First-principles data

Compound  Symmetry  Method  Remark  Result
Al2Ga3P6Tl  P3m1  WC  -  directional harmonic mean hole mass ⟨1/mh*⟩⁻¹ 0.274 m_0
Mg2N2Zn  C2/m  optB86b-vdW  doubtful  directional harmonic mean hole mass ⟨1/mh*⟩⁻¹ 0.453 m_0
BiO12Sc6Y  R-3  rVV10  -  directional harmonic mean hole mass ⟨1/mh*⟩⁻¹ 1.957 m_0
BaSSe  Cmcm  r2SCAN+D3(BJ)  -  directional harmonic mean hole mass ⟨1/mh*⟩⁻¹ 0.653 m_0
Br2PtSe  P21/m  TPSS  -  directional harmonic mean hole mass ⟨1/mh*⟩⁻¹ 1.183 m_0
KRhTe2  P-3m1  DFT (r2SCAN)  -  directional harmonic mean hole mass ⟨1/mh*⟩⁻¹ 0.651 m_0
O2P2S3Sr2  C2/m  PBEsol+D3(BJ)  -  directional harmonic mean hole mass ⟨1/mh*⟩⁻¹ 0.341 m_0
ScAlO3 (scandium orthoaluminate)  R-3  DFT (LDA)  doubtful  directional harmonic mean hole mass ⟨1/mh*⟩⁻¹ 1.917 m_0
Al4SbAsBi2  I-4  DFT (r2SCAN)  -  directional harmonic mean hole mass ⟨1/mh*⟩⁻¹ 0.158 m_0
Ag2LiO6Sc3  C2/m  DFT (r2SCAN)  doubtful  directional harmonic mean hole mass ⟨1/mh*⟩⁻¹ 2.309 m_0
BGa4Sb5  I-4  DFT (PBEsol)  -  directional harmonic mean hole mass ⟨1/mh*⟩⁻¹ 0.066 m_0; G_Hill 37.66 GPa; VRH-averaged elastic modulus E 93.24 GPa; elastic stiffness constant C11 101.8 GPa; elastic stiffness constant C12 33.77 GPa
CsLiS  R-3m  SCAN  doubtful  directional harmonic mean hole mass ⟨1/mh*⟩⁻¹ 2.296 m_0
AlBP2  P-4m2  DFT (r2SCAN)  -  directional harmonic mean hole mass ⟨1/mh*⟩⁻¹ 0.320 m_0
Cd3MgSTe3  R3m  DFT (PBEsol)  -  directional harmonic mean hole mass ⟨1/mh*⟩⁻¹ 0.190 m_0; G_Hill 13.59 GPa; VRH-averaged elastic modulus E 36.86 GPa; elastic stiffness constant C11 64.65 GPa; elastic stiffness constant C12 32.65 GPa
As3Ba3In2P  C2  DFT (r2SCAN)  -  directional harmonic mean hole mass ⟨1/mh*⟩⁻¹ 0.356 m_0; max. Γ phonon freq. (computed cell) 295.2 1/cm; energy relative to the composition-weighted average of Ba3In2P4 and Ba3In2As4 in their C2/c forms -6.714 meV atom⁻¹
Li2Na2O4Ti  C2/m  DFT (LDA)  doubtful  directional harmonic mean hole mass ⟨1/mh*⟩⁻¹ 1.239 m_0
BiGaO6Se  P312  DFT (r2SCAN)  -  directional harmonic mean hole mass ⟨1/mh*⟩⁻¹ 0.574 m_0
ordered Cd0.5Mg0.5S0.5Se0.5  Pm  DFT (r2SCAN)  -  directional harmonic mean hole mass ⟨1/mh*⟩⁻¹ 0.515 m_0; max. Γ phonon freq. (computed cell) 331.6 1/cm
Cu2LiS4V  P-42m  HLE16  doubtful  directional harmonic mean hole mass ⟨1/mh*⟩⁻¹ 1.131 m_0
SrZnAsI  R-3m  DFT (LDA)  doubtful: the gap is so narrow that the bands may be inverted  directional harmonic mean hole mass ⟨1/mh*⟩⁻¹ 0.249 m_0
Cs2F4RbTl  P2/m  vdW-DF2  doubtful  directional harmonic mean hole mass ⟨1/mh*⟩⁻¹ 1.705 m_0
BiF4Fr2H2K  I4/mmm  DFT (PBEsol)  -  directional harmonic mean hole mass ⟨1/mh*⟩⁻¹ 0.855 m_0
BaHf3O8Sr  Cm  r2SCAN+D3(BJ)  doubtful  directional harmonic mean hole mass ⟨1/mh*⟩⁻¹ 3.448 m_0
Ca2SSe4Zn3  R3m  DFT (LDA)  -  directional harmonic mean hole mass ⟨1/mh*⟩⁻¹ 0.489 m_0
Mg4ZnCdO6  C2/m  DFT (LDA)  -  directional harmonic mean hole mass ⟨1/mh*⟩⁻¹ 1.440 m_0; G_Hill 105.1 GPa; VRH-averaged elastic modulus E 261.2 GPa; max. Γ phonon freq. (computed cell) 577.5 1/cm; energy relative to the composition-weighted average of Mg2CdO3 and Mg2ZnO3 in their Immm forms 8.598 meV atom⁻¹; isotropic Poisson ratio (VRH) 0.242
AlAuHf  F-43m  optPBE-vdW  doubtful  directional harmonic mean hole mass ⟨1/mh*⟩⁻¹ 1.061 m_0
AgAl2AuSe4  I-4  SCAN+rVV10  -  directional harmonic mean hole mass ⟨1/mh*⟩⁻¹ 0.387 m_0
At2I  C2  optB86b-vdW  doubtful  directional harmonic mean hole mass ⟨1/mh*⟩⁻¹ 1.870 m_0
AuHgRbS2  Cmme  DFT (r2SCAN)  -  directional harmonic mean hole mass ⟨1/mh*⟩⁻¹ 0.757 m_0
ordered MoOBr3.5Cl0.5  P1  r2SCAN+D3(BJ)  doubtful  directional harmonic mean hole mass ⟨1/mh*⟩⁻¹ 2.614 m_0
AlAsNa3P  C2/m  DFT (PBEsol)  doubtful  directional harmonic mean hole mass ⟨1/mh*⟩⁻¹ 1.516 m_0
Se2TeZn3  C222  DFT (r2SCAN)  -  directional harmonic mean hole mass ⟨1/mh*⟩⁻¹ 0.274 m_0